Computed values

[ωB97X-D3(BJ)] reaction Zn(C2H5)2(g) + Si2Cl6(g) → Zn(SiCl3)(C2H5)(g) + SiCl3CH2CH3(g): r(Zn–Si) for the bond formed in the first product = 2.36 Å, Mayer bond order of the first product's new zinc–silicon bond = 0.85, Hirshfeld charge of Zn in the first product = 0.44 e, length of the newly formed Si–C bond in the second product = 1.84 Å, Si-C Mayer BO (bond formed, product 2) = 1.13, charge on the silicon centre in the second product by Hirshfeld partitioning = 0.36 e